Computed values

* monoclinic AuGaS2 (space group No. 9), (010)-oriented surface, film thickness 12.6 Å: DFT-PBEsol theoretical Eg^dir 1.330 eV
* tetragonal CaRhBi2 (space group No. 129): DFT-HSE06 (remark: doubtful: it includes the strain energy of another functional's geometry) E_form -0.58 eV per atom
* monoclinic Cd4HgS2Se3 (space group No. 8), neutral missing selenium atom (next to 4 Cd), 30 atoms/cell: DFT-r2SCAN theoretical max. energy gap near EF 0.698 eV, theoretical occupied-unoccupied gap 0.698 eV
* orthorhombic Lu3Sc3Al2N (space group No. 42): PET-OMAD-S (machine-learned potential) transverse wave speed cT in a polycrystalline solid 2.582 km/s, Debye temperature from elastic constants 313.0 K
* hexagonal PdPtSn (space group No. 189), gallium-on-platinum substitution, 1-in-9 replacement: DFT-HSE06 DOS within ~0.4 eV of EF 0.203 states/eV per atom
* tetragonal Ag4Cu (space group No. 123), (110)-oriented surface, film thickness 4.0 Å: DFT-HSE06 (remark: doubtful) DOS within ~0.2 eV of EF 0.309 states/eV per atom
* tetragonal FePt2Ni (space group No. 123), neutral iron-on-platinum antisite, 32 atoms/cell: DFT-r2SCAN DOS within ~0.4 eV of EF 0.620 states/eV per atom, spin polarisation in the vicinity of the Fermi level -57.50 %, total spin magnetic moment of the cell 43.46 Bohr magnetons, maximum spin magnetic moment on a single atom 3.439 Bohr magnetons
* hexagonal perovskite Ba5Ta4O15, phosphorus-on-oxygen substitution (site 1 of 3), 1-in-15 replacement: r2SCAN+D3(BJ) ΔE_sub 7.31 eV
* KLiMgO2 (space group C2/m), neutral Mg vacancy, 30-atom cell: PBEsol+SOC total spin magnetic moment of the cell 1.999 Bohr magnetons, maximum spin magnetic moment on a single atom 0.444 Bohr magnetons, maximum absolute site-resolved orbital moment m_orb 0.006 Bohr magnetons
* T2-Ta5B2Si, neutral silicon-on-boron antisite, 32-atom host supercell, chemical potentials taken from the elemental phases: DFT-HSE06 (remark: doubtful: it includes the strain energy of another functional's geometry) E_form 0.45 eV
* MgPdGa (space group Pnma), (010) surface, 6.3 Å film: DFT-HSE06 work function Φ 4.04 eV
* monoclinic Ti5Co2 (space group No. 15), neutral cobalt-on-titanium antisite (13-fold site), 28 atoms/cell: BEEF-vdW (remark: doubtful: the average over energy may be far from the value at the Fermi level itself, and can even change the other way) DOS within ~0.4 eV of EF 1.100 states/eV per atom